Calculated properties

## an O vacancy near the interface of amorphous Al2O3 on ZnO(11-20), 3.8 Å into the ZnO from interface 1, total charge 0, reaction: the O vacancy + H2 → 2 H on its cations
HSE06 results
remark: one path at one site in one model; not checked against measurements
relative energy of the initial state (zero: separated neutral site and H2 gas molecule): 1.86 eV
E_TS relative to neutral site + H2(g): 2.21 eV
E_FS relative to neutral site + H2(g): 0.52 eV